Sc5Sn2 (C2/c)
functional: DFT (r2SCAN)
unscreened plasma frequency: 1.66 eV
vF,rms: 1.72 ×10⁵ m/s
bulk resistivity × electron mean free path: 33.7 ×10⁻¹⁶ Ω m²
min. plasma freq.: 1.51 eV
plasma frequency along the direction where it is highest: 1.83 eV
resistivity–mean free path product along the best axis: 29.7 ×10⁻¹⁶ Ω m²

SrCa2Ga2Si2 (Immm)
functional: DFT (r2SCAN)
reflectance at 450 nm: 42 %
reflectance at 550 nm: 43 %
reflectance at 633 nm: 41 %
reflectance at 650 nm: 40 %

SrIrIn3Ga (Pmma)
functional: DFT (r2SCAN)
reflectance at 450 nm: 59 %
reflectance at 550 nm: 58 %
reflectance at 633 nm: 55 %
reflectance at 650 nm: 55 %

ZrFe4Ir (F-43m)
functional: DFT (r2SCAN)
magnetisation μ0M: 1.51 T
spin polarization at the Fermi level: -41 %